Calculated properties

[PET-OMAD-S (machine-learned potential)] ScHfAu4 in P4/mmm (remark: without LO-TO splitting): maximum zone-center phonon frequency (no LO-TO splitting) = 231 cm^-1
[GGA-PBEsol] ZrNb2MoN4 in P3m1 (remark: without LO-TO splitting): maximum zone-center phonon frequency (no LO-TO splitting) = 653 cm^-1
[GGA-PBEsol] MgSn2As2 in R-3m (remark: without LO-TO splitting): maximum zone-center phonon frequency (no LO-TO splitting) = 202 cm^-1
[GGA-PBEsol] Ti3VC2N2 in Cm (remark: without LO-TO splitting): maximum zone-center phonon frequency (no LO-TO splitting) = 713 cm^-1
[GGA-PBEsol] TiNi2Al5 in I4/mmm (remark: without LO-TO splitting): maximum zone-center phonon frequency (no LO-TO splitting) = 369 cm^-1
[PET-OMat-S (machine-learned potential)] Y2CoAl in P4/mmm (remark: without LO-TO splitting): maximum zone-center phonon frequency (no LO-TO splitting) = 231 cm^-1
[GGA-PBEsol] Sr2MgNiIn6 in P-3m1 (remark: without LO-TO splitting): maximum zone-center phonon frequency (no LO-TO splitting) = 225 cm^-1
[GGA-PBEsol] HfTa2Al2 in P4/mbm (remark: without LO-TO splitting): maximum zone-center phonon frequency (no LO-TO splitting) = 463 cm^-1
[GGA-PBEsol] Sc2HfNiCu2Al3 in Amm2 (remark: without LO-TO splitting): maximum zone-center phonon frequency (no LO-TO splitting) = 321 cm^-1
[r²SCAN] NbRu2Fe in P4/mmm (remark: without LO-TO splitting): maximum zone-center phonon frequency (no LO-TO splitting) = 276 cm^-1
[GGA-PBEsol] RuFeIr3 in C2/m (remark: without LO-TO splitting): maximum zone-center phonon frequency (no LO-TO splitting) = 279 cm^-1
[PET-OMat-S (machine-learned potential)] Ru4Co in R-3m (remark: without LO-TO splitting): maximum zone-center phonon frequency (no LO-TO splitting) = 232 cm^-1
[EAM (force field)] Pd2Ni3 in R-3m (remark: without LO-TO splitting): maximum zone-center phonon frequency (no LO-TO splitting) = 285 cm^-1
[PET-MAD-S 1.6+D3(BJ) (machine-learned potential)] CdHg2S3 in Cc (remark: without LO-TO splitting): maximum zone-center phonon frequency (no LO-TO splitting) = 295 cm^-1
[PET-OMAD-S (machine-learned potential)] MgY2S3 in P-3m1 (remark: without LO-TO splitting): maximum zone-center phonon frequency (no LO-TO splitting) = 340 cm^-1
[PET-OMat-S (machine-learned potential)] NbNi2Si2 in I4/mmm (remark: without LO-TO splitting): maximum zone-center phonon frequency (no LO-TO splitting) = 535 cm^-1